Computed values

formula	space group	case	method	remark	result
Pb₃S₂Se (010) surface	P2₁/m, No. 11	6.3 Å thin film	TASK	-	ionization energy 4.52 eV
TiVO₄	C222₁, No. 20	-	HSEsol	-	maximum site-projected spin moment 0.864 μ_B
MnFe₉CoPt	P4mm, No. 99	Al substituting for Fe (Al_{Fe}) (site 2 of 6), substituted fraction x = 1/18	r2SCAN meta-GGA	-	density of states within about 0.4 eV of the Fermi energy 0.564 states/eV per atom; spin polarisation of the electronic states near the Fermi level -46.67 %; maximum site-projected spin moment 3.374 μ_B
Sr₃Bi₂O	Cmcm, No. 63	-	SevenNet-0 (machine-learned potential)	without LO-TO splitting	ω_max(Γ) 335 cm⁻¹
GeSi₇	R3m, No. 160	In substituting for Si (In_{Si}) (site 12 of 14), substituted fraction x = 1/42	r2SCAN meta-GGA	-	cell length a 3.883 Å; c 76.03 Å; average distance from the impurity site to the 4 nearest atoms 2.547 Å; relative change in volume per atom 1.190 %
Hf₂TiTaN	P4/mmm, No. 123	neutral Hf-on-Ta antisite (Hf_{Ta}), 30 atoms per supercell	r²SCAN+SOC	-	density of states within about 0.4 eV of the Fermi energy 0.686 states/eV per atom
Hf3ZrPd4Cu4In4	P-43m	-	PET-MAD-S 1.6 (machine-learned potential)	-	speed of sound (shear waves, polycrystal) 2.140 km/s; elastic Debye temperature θD 278.3 K
D022 tantalum trialuminide	-	In substituting for Al (In_{Al}) (site 2 of 2), substituted fraction x = 1/27	r²SCAN+SOC	-	ΔE_sub 1.08 eV
Tl₄In₃GaC₆	Pm, No. 6	-	r2SCAN meta-GGA	-	volume 17.8 Å³ per atom
InGa₄N₂As₃ (11-20) surface	R3m, No. 160	7.4 Å thin film	HSEsol	-	calculated band-gap energy 1.61 eV
Rb₂MgCdF₆	P4/mmm, No. 123	neutral vacancy on the Rb sublattice (V_{Rb}), 40 atoms per supercell	r2SCAN meta-GGA	-	mean outward displacement of first-shell atoms from the defect site 0.101 Å; largest displacement of a host atom 0.114 Å
AlNbCN (11-20) surface	P3m1, No. 156	6.4 Å thin film	HSE06 hybrid DFT	-	electron affinity (EA) 3.35 eV
SrPt2Ge	P63/mmc	-	MACE-MPA-0 (machine-learned potential)	-	minimum optical phonon frequency ω_min at the Γ point (imaginary modes negative) 34.09 cm⁻¹
Hg₄SSe₂Te	I-42m, No. 121	neutral Se-on-S antisite (Se_{S}), relative to the pure elements, supercell of 32 atoms	DFT (PBEsol)	-	formation enthalpy -0.01 eV
Ni₃Ag₃Sn₂	R-3m, No. 166	-	MACE-MPA-0 (machine-learned potential)	-	volume 16.6 Å³ per atom
CaMnFeSi2	I-4m2	(100) surface, 3.8 Å film	HSE06 hybrid DFT	doubtful	density of states within about 0.2 eV of the Fermi energy 0.301 states/eV per atom; spin polarisation of the electronic states near the Fermi level 25.60 %
Heusler VNi₂Ga (110) surface	-	6.1 Å thin film	PET-OMat-S (machine-learned potential)	-	surface energy 1.75 J m-2
Ba₄In₂O (001) surface	I4₁/amd, No. 141	7.6 Å thin film	SevenNet-0 (machine-learned potential)	-	surface energy 0.20 J m-2
Sc₈As₄S₃	C2/m, No. 12	-	MACE-MPA-0 (machine-learned potential)	-	G_VRH 53.22 GPa; isotropic Young's modulus in the Voigt–Reuss–Hill (VRH) scheme 130.4 GPa; Hill-averaged Poisson ratio 0.225
In₂Te₃ (indium(III) telluride)	R-3c, No. 167	(10-11) facet, 9.2 Å thin film	DFT (PBEsol)	-	ionization energy 5.35 eV
NbW₃S₇Se	Cm, No. 8	neutral native S interstitial (Sᵢ), relative to the pure elements, supercell of 24 atoms	PET-OMat-S (machine-learned potential)	doubtful: it includes the strain energy of another functional's geometry	formation enthalpy 2.97 eV
Ca3N2	C2/m	Si substituting for N (site 2 of 3), 1 in 12	DFT (PBEsol)	-	total magnetic moment per cell 1 μ_B; maximum site-projected spin moment 0.328 μ_B
Au₃Ag₂In₄	P3m1, No. 156	neutral Ag-on-Au antisite (Ag_{Au}) (next to 1 Ag and 7 In), 36 atoms per supercell	optB88-vdW	-	density of states within about 0.4 eV of the Fermi energy 0.356 states/eV per atom
ScRh3	Pm-3m	(311) surface, 4.7 Å film	DFT-LDA	doubtful: it includes the strain energy of another functional's geometry	surface energy 2.71 J m-2
K₂Pt	Fm-3m, No. 225	Cs substituting for K (Cs_{K}), substituted fraction x = 1/16	r2SCAN meta-GGA	-	ΔE_sub -0.07 eV
NbPt₄Pd₂	-	(110)-oriented slab, thickness: approx. 11 Å, indexing: ordered cell, substitution: Au for outermost Pd	r²SCAN-L	-	work function Φ 5.10 eV
Sc₃In₃Al₂N₈	P3m1, No. 156	neutral native Al interstitial (Alᵢ), 32 atoms per supercell	r2SCAN meta-GGA	-	largest displacement of a host atom 1.294 Å
Cs₂NiPo₂	Immm, No. 71	-	r2SCAN meta-GGA	-	volume 40.1 Å³ per atom
Ti₂Ru₃Ga	P-3m1, No. 164	-	SOGGA	-	density of states within about 0.4 eV of the Fermi energy 0.588 states/eV per atom
Sc₅Si₂Te₂ (110) surface	Cmce, No. 64	12.9 Å thin film	DFT (PBEsol)	-	work function Φ 3.86 eV
GaAl₂P₃ (10-10) surface	P31m, No. 157	11.6 Å thin film	r²SCAN+D3(BJ)-ATM	-	electron affinity (EA) 3.84 eV
Ag₃Sn	I4/mmm, No. 139	-	r2SCAN meta-GGA	-	cell length a 4.270 Å; c 8.284 Å